Computed values

the Σ11 (332)[1-10] symmetric tilt grain boundary in rock-salt HfN was studied in RPBE (remark: not checked against measurements; the cut leaves faces that lie above the crystal's plain ones; may depend on the cell's size), where its separation energy equals 2.92 J m⁻².